rhombohedral Ba2BiTaO6
functional: PBE
heat of formation: -2.54 eV/atom

ilmenite-type KSbO3
functional: PBE
remark: doubtful: it includes the strain energy of another functional's geometry
heat of formation: -1.37 eV/atom

trigonal Pb1 Se1 Sn2 Te2 (P3m1, #156)
functional: PBE
heat of formation: -0.36 eV/atom

monoclinic Ge2 Ir1 Pt3 Si2 (Pm, #6)
functional: PET-OMat-S (machine-learned potential)
heat of formation: -0.57 eV/atom

tetragonal Pb3 Pt1 S7 Zr1 (I4mm, #107)
functional: r2SCAN
remark: doubtful: it includes the strain energy of another functional's geometry
heat of formation: -0.65 eV/atom

rhombohedral Be1 Cd1 Se1 Te1 (R3m, #160)
functional: PET-OMat-S (machine-learned potential)
heat of formation: -0.16 eV/atom

In3Al3AsSb5 (Pmm2)
functional: PBEsol
heat of formation: -0.11 eV/atom

tetragonal Nb1 O8 Si2 Y1 (I-4, #82)
functional: SevenNet-l3i5 (machine-learned potential)
heat of formation: -2.80 eV/atom

MnMoH (P3m1)
functional: PET-OMat-S (machine-learned potential)
heat of formation: 0.06 eV/atom

tetragonal Al3 As2 Sb1 (I-4m2, #119)
functional: PW91
heat of formation: -0.40 eV/atom

RuPtAgAl (P-43m)
functional: PBEsol
heat of formation: -0.14 eV/atom

Fe4CoPt2Ni (R3m)
functional: r2SCAN
remark: doubtful: it includes the strain energy of another functional's geometry
heat of formation: -0.07 eV/atom

cubic Co1 Ru3 Si8 (Pm-3m, #221)
functional: PBE
heat of formation: -0.27 eV/atom

KBiTi2O6 (P4/mmm)
functional: MACE-MPA-0 (machine-learned potential)
heat of formation: -2.54 eV/atom

monoclinic ordered In0.5GaAl0.5O3 (Cm, #8)
functional: r2SCAN
heat of formation: -2.29 eV/atom

cubic Mo1 P1 (Fm-3m, #225)
functional: PBEsol
heat of formation: -0.07 eV/atom

orthorhombic Al8 Co2 Ta1 Ti1 (Imm2, #44)
functional: PBEsol
heat of formation: -0.23 eV/atom

orthorhombic F2 H1 Na1 Zn1 (Pmmm, #47)
functional: PBEsol
heat of formation: -1.66 eV/atom

orthorhombic Mo1 V3 W4 Zr2 (Cmm2, #35)
functional: PBEsol
heat of formation: 0.04 eV/atom

InLiZnS2 (I-4m2)
functional: PBEsol
heat of formation: -0.71 eV/atom

rhombohedral ordered Cd0.5Zn0.5S0.5Se0.5 (R3m, #160)
functional: r2SCAN
remark: doubtful: it includes the strain energy of another functional's geometry
heat of formation: -0.78 eV/atom

cubic Ag1 Mo6 Pt1 (Pm-3, #200)
functional: PBE
remark: doubtful: it includes the strain energy of another functional's geometry
heat of formation: 0.17 eV/atom

monoclinic B1 Li1 Mg1 O3 (C2/c, #15)
functional: r²SCAN+rVV10
heat of formation: -2.70 eV/atom

rhombohedral Re1 S1 Se1 (R3m, #160)
functional: PBE+D3(BJ)
heat of formation: -0.27 eV/atom

monoclinic H2 Li2 O1 S1 (Pm, #6)
functional: PBEsol
heat of formation: -1.11 eV/atom

orthorhombic ordered VTa0.5Nb0.5O4 (Imm2, #44), FM ordering
functional: r2SCAN
remark: doubtful: it includes the strain energy of another functional's geometry
heat of formation: -2.85 eV/atom

cubic La1 Si2 (P4132, #213)
functional: WC
heat of formation: -0.50 eV/atom
expt.: La1 Si2 (I41/amd): formation enthalpy -44.4 kcal/mol (298 K)

tetragonal N2 Sc1 Ti1 (P4/mmm, #123), P4/mmm configuration, 22% heteroatomic pairs
functional: PET-OMat-S (machine-learned potential)
heat of formation: -1.86 eV/atom

trigonal Mo1 Re1 S3 Se1 (P3m1, #156)
functional: LDA
heat of formation: -0.70 eV/atom

rhombohedral Pb1 Se2 Te2 Zn3 (R3m, #160)
functional: PBE
heat of formation: -0.34 eV/atom

ScTaCl8 (P2)
functional: PBE+D3(BJ)
heat of formation: -1.71 eV/atom

trigonal C3 Ge1 Si3 Sn1 (P3m1, #156)
functional: r2SCAN
remark: doubtful: it includes the strain energy of another functional's geometry
heat of formation: -0.01 eV/atom